DFT results

A Mo atom (in Cl4Mo; bonded to 4 Cl, and to 2 Ag of the surface) of the adsorbed product of the step MoCl5 → MoCl4* + Cl* on bare Ag(111) (coverage 0.87 per nm²) was studied in PBEsol ΔSCF on r2SCAN+rVV10 geometries (remark: its lab check passed, but had no case like this; may be in another magnetic state; its calibration, in a metal, may not carry over; the product may have lower forms; less sure for a transition metal in a compound), where its EB(Mo 3d5/2) (EF = 0, calibrated to one experimental line) equals 227.23 eV. A Mo atom (in F5Mo; bonded to 5 F, and to O of the surface) of reacted MoF6 (split into F5Mo (on O) and F (on Hf)) on amino-functionalized (001) facet of monoclinic-phase HfO2, carrying 3.8 NH2 bridges and 3.8 OH bridges per nm² (adsorption density 0.95 nm⁻²) was studied in PBEsol ΔSCF on r2SCAN+rVV10 geometries (remark: its lab check passed, but had no case like this; the surface is metastable, as it has a lower form; its calibration, in a metal, may not carry over; other products may be lower; less sure, as electrons probably drifted into a level that the hole pulls down; functionals disagree widely; less sure for a transition metal in a compound), where its binding energy Eb of the molybdenum 3d5/2 level with respect to the vacuum level of the surface without adsorbates (calibrated to one measured line) equals 237.85 eV. A surface Mo atom (bonded to 10 Mo, and to F of the adsorbate; level with the adsorbate-free surface's top heavy atom; one of 2 alike) beside intact adsorbed CF3 on clean Mo(110) surface (adsorption density 0.89 nm⁻²) was studied in r2SCAN ΔSCF on r2SCAN+rVV10 geometries (remark: its lab check passed, but had no case like this), where its EB(Mo 3d5/2) (EF = 0, calibrated to one experimental line) equals 227.80 eV, its Mo 3d5/2 binding energy shift relative to the substrate peak equals -0.09 eV, its initial-state Mo 3d5/2 chemical shift referenced to the substrate signal equals 0.06 eV and its relaxation contribution to the Mo 3d5/2 chemical shift with respect to the substrate peak equals -0.15 eV. A Mo atom (bonded to 12 C, and to Si of the surface) of intact adsorbed Mo(C6H6)2 on dehydrated amorphous SiO2 with strained, exposed Si sites and 1.4 free OH/nm² (adsorption density 0.69 nm⁻²) was studied in r2SCAN ΔSCF on r2SCAN+rVV10 geometries (remark: its lab check passed, but had no case like this; one small patch, and a learned potential made the glass; the surface is metastable, as it has a lower form; its calibration, in a metal, may not carry over; less sure for a transition metal in a compound), where its binding energy Eb of the molybdenum 3d5/2 level with respect to the vacuum level of the surface without adsorbates (calibrated to one measured line) equals 234.26 eV. A Mo atom (bonded to 6 F) of intact adsorbed MoF6 on bare Al(111) (coverage 0.91 per nm²) was studied in r2SCAN ΔSCF on r2SCAN+rVV10 geometries (remark: its lab check passed, but had no case like this; its calibration, in a metal, may not carry over; at best metastable, as a reacted form is lower; about the mean of a spin-split line; less sure for a transition metal in a compound), where its EB(Mo 3d5/2) (EF = 0, calibrated to one experimental line) equals 229.25 eV. A Mo atom (in F5Mo; bonded to 5 F, and to O of the surface) of reacted MoF6 (split into F5Mo (on O and Sn) and F (on Sn)) on bare rutile-phase SnO2 (110) substrate (adsorption density 0.78 nm⁻²) was studied in PBEsol ΔSCF on r2SCAN+rVV10 geometries (remark: its lab check passed, but had no case like this; its calibration, in a metal, may not carry over; other products may be lower; less sure, as electrons probably drifted into a level that the hole pulls down; functionals disagree widely; less sure for a transition metal in a compound), where its binding energy Eb of the molybdenum 3d5/2 level with respect to the vacuum level of the surface without adsorbates (calibrated to one measured line) equals 239.79 eV. Within PBEsol ΔSCF on r2SCAN geometries, a Mo atom (bonded to 1 N at 1.90 Å and 10 Mo at 2.59 to 3.36 Å; bonded to the added N; in the electrode's outer plane) at N on O's site (1.7 Å into the monoclinic HfO2(010) from the electrode's outer plane) in a stack of monoclinic-phase HfO2(010) capacitor with Mo(110) electrodes and 5.6 excess O atoms per nm² (remark: atoms' shifts narrowly missed their lab check; one small model of the interface) is found to have a Mo 3d5/2 core-electron binding energy (CEBE) from the Fermi level, with one-line calibration to experiment of 228.15 eV, a ΔEB(Mo 3d) relative to the electrode-interior average without the defect of -0.04 eV, a Mo 3d core-level shift in the initial-state approximation, relative to the average for atoms inside the electrode in the absence of the defect of -0.01 eV and a final-state contribution to the Mo 3d core-level shift relative to the mean line inside the electrode without the defect of -0.03 eV.